r2SCAN+rVV10//rev-vdW-DF2 gives the reaction CH3C(CH)OH* → CH3C(C)OH* + H* on Ru(0001) (remark: not checked against measurements) a ΔE_rxn (species adsorbed separately) of -0.44 eV.

optB88-vdW//rev-vdW-DF2 predicts that the reaction cyclo[CH(Si)CHCHCHCH]* → (Cp)* + Si* on Si-terminated PtSi(011) (axes b < a < c) (remark: not checked against measurements) has a ΔE_rxn (species adsorbed separately) of 0.31 eV.

PBEsol gives TaSnS2 (P63/mmc) (crystal structure from r2SCAN) a product of bulk resistivity and electron mean free path for current along a, with constant mean free path of 19.4 ×10⁻¹⁶ Ω m², a resistivity–mean free path product for transport along c, constant-λ approximation of 61.7 ×10⁻¹⁶ Ω m² and a ρ·λ (constant-MFP model, with ρ taken as 3/Tr σ) of 25.2 ×10⁻¹⁶ Ω m².

r2SCAN+rVV10 predicts that Si2H6 on dried a-SiO2, free OH density 1.4 × 10¹⁴ cm⁻², with strained, exposed Si (molecularly adsorbed at 0.69 per nm²) (remark: one small patch, and a learned potential made the glass; the surface is metastable, as it has a lower form; at best metastable, as a reacted form is lower in r2SCAN+rVV10; some Bader basins are ill defined) has a Bader charge on the adsorbate (net, positive for electron loss) of 0.03 e.

PBEsol on rescaled r2SCAN geometries gives the pair of off-center substitutional F atoms on Al sites in Al (aluminum) (Fm-3m) (supercell size: 108 sites) (remark: the same calculation in r2SCAN missed its lab check on indium's pairs in Cu and Ag; takes r2SCAN's k-mesh correction, which is too large for this functional; may include binding to the vacancy beside F; the two sharing one site, which wasn't tried, may be lower; the interaction reaches far, so further shells and periodic images may matter) an E_bind for the most energetically favourable geometry found (positive if bound) of 0.946 eV.

LAK on r2SCAN geometries predicts that an In atom (bonded to 5 O at 2.03 to 2.22 Å) in amorphous 4:1:1 indium-gallium-zinc oxide (defect-free, melt-quenched sample 3) (remark: such values missed their lab check, which had only other elements; a learned potential made the glass) has a ¹¹⁵In quadrupolar coupling constant C_Q of 140 MHz.

PBE0-D4//rev-vdW-DF2 gives solid CH3BCl5NSi (SMILES CN(B(Cl)Cl)[Si](Cl)(Cl)Cl) (molecular crystal, space group P21/m, Z = 2 in the primitive cell) (remark: the same calculation in rev-vdW-DF2 missed its lab check on differences between like compounds) a sublimation energy excluding zero-point and thermal contributions of 78.7 kJ mol⁻¹, a latent heat of sublimation at 298 K of 74.0 kJ mol⁻¹ and a ΔE_disp (D4 part of the static sublimation energy) of 87.0 kJ mol⁻¹.

rev-vdW-DF2 gives the band of the symmetric C-H stretch of CH3 bonded to Si (3 modes per cell) at the reacting site after the step Si-H* + SiMe3(NMe2) → Si-SiMe3* + HNMe2 on Si(110):H with one H on every atop site (slab model with a cell area of 1.3 nm²) (remark: not checked against measurements; the product may have lower forms) an infrared intensity per cell for polarization perpendicular to the surface of 12 km/mol.

harmonic transition-state theory on rev-vdW-DF2 predicts that the reaction AlCpI2* → AlCpI* + I* on Al/Sc-terminated Al3Sc(111) (remark: this method missed its lab check on barriers) has a log10 k_fwd (s⁻¹) at 200 °C of 11.5, a log10 k_fwd (s⁻¹) at 300 °C of 11.7, a log10 k_fwd (s⁻¹) at 400 °C of 11.8, a log10 of the site-normalized backward rate constant in s⁻¹ at unit coverages, 300 °C of 10.3 and a log10 of the reactive sticking coefficient at 300 °C of 0.0.

LDA gives a 4-layer stack of BN in Ab Bc Ca Ac stacking (sites labeled bottom to top, uppercase for anions and lowercase for cations) (remark: not checked against measurements) an interlayer spacing between layers 1 and 2 from the bottom (nearest atomic planes) of 3.228 Å, an interlayer spacing between layers 2 and 3 from the bottom (nearest atomic planes) of 3.234 Å and an interlayer spacing between layers 3 and 4 from the bottom (nearest atomic planes) of 3.253 Å.

LDA predicts that planar-constrained hexagonal h-Al0.67Sc0.33N with 2.08% of the cations replaced by La (zero stress, one Al31Sc16LaN48 special quasirandom structure (SQS)) (remark: not checked against measurements) has a relative energy (wurtzite phase = 0) of 58.2 meV per formula unit.

HSE06-D3(BJ)//r2SCAN+rVV10 gives the reaction C6H5S* + H* → PhSH at a full inhibitor layer of benzenethiol (bound by PhSH + OH* → C6H5S* + H2O; 2.7 per nm²) on amorphous Al2O3 with 7.2 OH/nm² (1.11 nm² periodic slab model) (remark: r2SCAN+rVV10 missed its lab check on layers' densities and losses; one patch of a glass that a learned potential made; other bonds change too; the reference surface relaxed to a lower form; the slab has a lower form) a reaction energy to the separated products of 0.85 eV and an E_des of the gaseous product of 0.88 eV.

LAK on r2SCAN geometries gives a Zn atom (with a share of the trapped electrons; neighbours O at 1.98, 2.05 and 2.23 Å; nearest metal In at 2.66 Å; 1.99 Å from the defect) at an O vacancy holding one H (charge -1; as H on metal; the missing O was bonded to 2 In, 1 Ga and 1 Zn; nearest metals In at 1.9 Å, Ga at 1.9 Å, Zn at 2.0 Å, In at 2.7 Å and Ga at 3.6 Å) in a-InGaZnO4 (cooling rate 270 K/ps) (remark: such values missed their lab check; a learned potential made the glass; it may ionize in a larger cell; metals trap two of the electrons, and in HSE06 such forms are almost never as stable as charge +1) a zinc-67 quadrupolar coupling C_Q of 16.3 MHz and a ηQ of 0.64.

rev-vdW-DF2 gives HN(CH3)2 on Al-terminated θ-CuAl2(001) a shortest N–Al bond length between adsorbate and surface of 2.10 Å and an internal C-N bond length of the adsorbate of 1.48 Å.

HSE06 gives H interstitial close to the Si(001)/Al2O3 interface (0.2 Å into the Si from interface 2, the lower (001) face of Si against Al2O3, bonded to 1 O at charge +1, bonded to 1 Si at charge -1) (remark: one site in one model; its depth differs with its charge) a M_tot (spin) for charge state +1 of 0.00 μB, a length of the shortest bond formed by the H atom, with O, charge state +1 of 0.978 Å and an intrinsic atomic orbital charge, H atom, q = +1 of 0.37 e.

r2SCAN+rVV10 gives the reaction NMe3 → C3H8N* + H* (by C-H scission; NMe3 = trimethylamine) on bare Cu(111) (0.88 nm² cell) a Bader charge on the reacting C atom in the transition state of 0.57 e and a Bader charge on the reacting H atom in the transition state of -0.28 e.

ωB97X-D3(BJ) gives gaseous LaCl2(SMe) (name: dichloro(methanethiolato)lanthanum) a shortest La–Cl bond length (central atom to ligand) of 2.601 Å, a maximum centre-to-ligand La–Cl distance of 2.619 Å, an interatomic distance d(La-S) of 2.645 Å, an angle between two La–Cl bonds of 121 degrees, a narrowest Cl–La–S angle of 118 degrees and a widest Cl–La–S angle of 121 degrees.

r2SCAN with spin–orbit coupling predicts that AlTiAu2 (Fm-3m) (remark: not checked against measurements; the lattice has imaginary phonons at 295 K in one or more functionals) has a product of bulk resistivity and electron mean free path, ρ₀λ, for constant mean free path of 13.6 ×10⁻¹⁶ Ω m².

r2SCAN+rVV10 predicts that H2O adsorbed on monolayer MoSe2 (freestanding) (molecularly adsorbed at 0.66 per nm²) has an adsorption-induced deformation energy of the surface of 0.00 eV, a distortion energy of the adsorbate, E_dist,ads of 0.00 eV, an interaction energy between the deformed adsorbate and the deformed surface of -0.15 eV, a non-local van der Waals contribution to the adsorption energy of -0.07 eV, a ΔZPVE upon adsorption of 0.02 eV and a maximum harmonic frequency of the adsorbate of 3872 cm-1.

LAK on r2SCAN geometries predicts that a Ga atom (neighbours O at 1.86, 1.88 and 1.90 Å; nearest metal Ga at 3.11 Å; 1.95 Å from the defect) with the most spin in its sphere at an O vacancy (charge +1; the missing O was bonded to 3 Ga; nearest metals Ga at 1.8 Å, Ga at 2.0 Å, Ga at 2.5 Å, In at 3.4 Å and Ga at 3.9 Å) in amorphous In-Ga oxide (In:Ga = 1:1) (remark: not checked against measurements; a learned potential made the glass; it may ionize in a larger cell; the isotropic part lacks core polarization; this form is never the stable one in HSE06) has an isotropic hyperfine parameter for ⁶⁹Ga of 3179 MHz, a smallest-magnitude ⁶⁹Ga A-tensor principal value of 3108 MHz, an intermediate-magnitude principal value of the ⁶⁹Ga hyperfine tensor of 3109 MHz and a ⁶⁹Ga HFC tensor principal value of greatest magnitude of 3319 MHz.

r2SCAN predicts that an O atom (bonded to 3 In and 1 Ga; 2.75 Å from the defect) at an O vacancy (charge +2; the missing O was bonded to 2 In and 2 Ga; nearest metals Ga at 2.2 Å, In at 2.6 Å, In at 2.7 Å, Ga at 2.7 Å and Ga at 3.4 Å) in non-crystalline In-Ga oxide of metal composition In:Ga = 2:1 (remark: such values missed their lab check; a learned potential made the glass) has an electric quadrupole coupling constant C_Q of the O-17 nucleus of 2.40 MHz and a ηQ of 0.89.

HSE06+rVV10 on r2SCAN+rVV10 geometries predicts that isolated Sc atom on a suspended pristine 1T-PtS2 monolayer (adsorption minimum, periodically repeated 48-atom sheet) has an energy of the highest occupied state referenced to the atom-side vacuum level of -5.64 eV and an absolute LUMO level on the vacuum scale, atom side of -4.56 eV.

PBEsol + Boltzmann transport with a constant relaxation time gives AuBiPb2Te2S3 (Pmmn) (r²SCAN geometry, a < c < b setting) (remark: the same calculation in r2SCAN missed its lab check on Hall coefficients for a constant mean free path; without dispersion, so weakly bound layers or chains may lie too far apart; so anisotropic that a polycrystal's value can lie far from the mean; numerically unsure, as it hardly conducts in one direction) a 295 K ordinary Hall coeff. (low field, B along a, − for electrons, + for holes) of 5.00 ×10⁻¹⁰ m³/C, a low-field ordinary Hall constant at 295 K for a field applied along the b direction (positive if hole-like) of -4.52 ×10⁻¹⁰ m³/C, a low-field ordinary Hall coefficient RH at 295 K for B ∥ c of -32.6 ×10⁻¹⁰ m³/C and a direction-averaged ordinary low-field Hall coefficient RH at 295 K (negative for electrons) of -10.7 ×10⁻¹⁰ m³/C.

r2SCAN gives an extra In atom in amorphous SiO2 with one OH group per six Si (total cell charge +1, mean over cells of the lowest-energy site) (remark: the glass is a bond-switching model) a net Bader charge of In of 0.91 e and a net magnetic moment (spin) of 0 μB.